Calculated properties

[PBEsol] Sc2TeSe (R-3m), neutral Te_i, periodic cell with 28 atoms: D(E) averaged from about 0.4 eV below to about 0.4 eV above E_F = 0.598 states/eV per atom